{"formula": "Y8GeSe3S3", "sg": "R-3m", "xc": "DFT (r2SCAN)", "ρ × λ (worst axis) [×10⁻¹⁶ Ω m²]": 48.8}
{"formula": "Se5 Te1 Y5", "sg": "C2/m", "xc": "r2SCAN+rVV10", "ρ × λ (worst axis) [×10⁻¹⁶ Ω m²]": 31.2}